r²SCAN+rVV10 with HSE06 band edges predicts that cubic LaP(100) grown on orthorhombic Ba2In2O5(100) has a valence band lineup (LaP measured from Ba2In2O5) of -0.10 eV and a conduction band lineup (LaP measured from Ba2In2O5) of -2.20 eV.
r²SCAN+rVV10 with HSE06 band edges gives cubic BeS(100) grown on marcasite-type OsSb2(101) a valence band lineup (BeS measured from OsSb2) of -0.77 eV and a conduction band lineup (BeS measured from OsSb2) of 2.42 eV.
r²SCAN+rVV10 with HSE06 band edges gives trigonal MgBr2(0001) grown on cubic SrO(100) a valence band lineup (MgBr2 measured from SrO) of -3.19 eV and a conduction band lineup (MgBr2 measured from SrO) of -2.51 eV.
r²SCAN+rVV10 with HSE06 band edges predicts that hexagonal GaS(0001) grown on orthorhombic InS(101) has a valence band lineup (GaS measured from InS) of -0.56 eV and a conduction band lineup (GaS measured from InS) of -0.17 eV.
r²SCAN+rVV10 with HSE06 band edges gives rhombohedral MoS2(0001) grown on cubic GeTe(111) a valence band lineup (MoS2 measured from GeTe) of -1.10 eV and a conduction band lineup (MoS2 measured from GeTe) of 0.03 eV.
r²SCAN+rVV10 with HSE06 band edges gives tetragonal PrOCl(001) grown on tetragonal Ca2ZnN2(001) (remark: 4f levels left out) a valence band lineup (PrOCl measured from Ca2ZnN2) of -5.06 eV and a conduction band lineup (PrOCl measured from Ca2ZnN2) of -0.77 eV.
HSE06 gives I-42d ZnGeAs2(100) on P-4m2 Si3Ge(110) [diamond structure (100)], fit 3 (remark: not checked against measurements) a valence band lineup (ZnGeAs2 measured from Si3Ge) of 0.30 eV and a conduction band lineup (ZnGeAs2 measured from Si3Ge) of 0.51 eV.
r²SCAN+rVV10 with HSE06 band edges gives trigonal BaSb2O6(10-11) grown on HfO2(010) (Pbca) a valence band lineup (BaSb2O6 measured from HfO2) of -0.30 eV and a conduction band lineup (BaSb2O6 measured from HfO2) of -1.44 eV.